Simulation summary

[r2SCAN on HSE06 geometries] wurtzite AlN [P63mc, #186], O–C complex (O_N–C_N), charge -1, spin 1/2, about Cs symmetry, nucleus: Al with 4 N at 1.86 to 1.91 Å, 3.11 Å from the atom with the most spin, mean of 2 alike (remark: this charge is never the stable one; the isotropic part lacks core polarization): isotropic component of the aluminum-27 hyperfine interaction = 30.1 MHz, axial part b of the aluminum-27 hyperfine interaction (A∥ = A_iso + 2b) = 1.62 MHz
[DD-PBE0 on HSE06 geometries] alpha-Al2O3 [R-3c, #167], Al-site Mo, charge 0, spin 3/2, about C3 symmetry, nucleus: Al with 6 O at 1.82 to 1.99 Å, 3.27 Å from the atom with the most spin, mean of 3 alike (remark: the isotropic part lacks core polarization): isotropic component of the aluminum-27 hyperfine interaction = 4.98 MHz, axial part b of the aluminum-27 hyperfine interaction (A∥ = A_iso + 2b) = 0.67 MHz
[HSE06 hybrid DFT] 4H-SiC, B–Al complex (B_Si–Al_Si), 4H polytype, charge -1, spin 1/2, on the hexagonal site of Si and the quasi-cubic site of Si, about Cs symmetry, nucleus: Al with 4 C at 1.97 to 2.02 Å, part of the defect, 3.13 Å from the atom with the most spin (remark: the isotropic part lacks core polarization): isotropic component of the aluminum-27 hyperfine interaction = 2.86 MHz, axial part b of the aluminum-27 hyperfine interaction (A∥ = A_iso + 2b) = 1.74 MHz